We ran r²SCAN on YPdZnSi2 (space group No. 119) and found that its calculated band gap is 0.00 eV.